{"formula": "ordered MoS1.5Se0.5", "case": "2D slab", "xc": "rSCAN", "computed VBM–CBM gap [eV]": 1.7}
{"formula": "Hf2VRh", "sg": "P4/mmm", "case": "P4/mmm site ordering, fraction of unlike pairs = 67%", "xc": "DFT-PBEsol", "computed VBM–CBM gap [eV]": 0.0}
{"formula": "ordered Mg0.5Zn0.5SiO3", "sg": "R3", "xc": "DFT (LDA)", "computed VBM–CBM gap [eV]": 4.8}
{"formula": "CaCoNiP2", "sg": "I-4m2", "xc": "optB86b-vdW", "computed VBM–CBM gap [eV]": 0.0}